Simulation summary

* HfZr3S7Se (P3m1), neutral Se-on-S antisite (site 3 of 7), 36-atom cell, from the pure elements: rev-vdW-DF2 E_form 0.6 eV
* Hf3C2Sb (#194), neutral native C interstitial, pure-element reservoirs, 36-atom supercell: r²SCAN+SOC (remark: doubtful: it includes the strain energy of another functional's geometry) E_form 2.0 eV
* NaAgF4 (#140), neutral Na on the Ag site, pure-element reservoirs, 24-atom supercell: DFT (PBEsol) (remark: doubtful: the cell, or its vacuum, may be too small for this result) E_form 0.4 eV
* Mn2Pd7Sn3 (#139), neutral Mn on the Sn site (8-fold site), pure-element reservoirs, 24-atom supercell: r²SCAN+rVV10 E_form 0.5 eV